Computed values

[transition-state theory on optB88-vdW//r2SCAN+rVV10 (no better than guessing on published processes)] adsorbate-free Mo(110) against model SiOCH (methylated a-SiO2, 2.8 Si-bound CH3 and 1.4 OH per square nanometre), initial uptake of bis(ethylcyclopentadienyl)ruthenium after the inhibitor butanal (100 Pa; a layer with a one-molecule gap in each cell wherever it stays), at 10 Pa precursor (remark: r2SCAN+rVV10 missed its lab check on sticking probabilities; first steps on ideal surfaces, not a film's selectivity; one patch of a glass that a learned potential made; the limits are for a further step that takes 1 s or no time; the slab may have a lower form; this approach missed its lab check on selectivity; uptake on Mo(110) may be too high; uptake on SiOCH may be too high): lower estimate of log10 of the relative uptake rate, Mo(110) vs. SiOCH, at T = 150 °C = -2.1, upper estimate of log10 of the uptake rate on Mo(110) relative to SiOCH at 150 °C = 1.6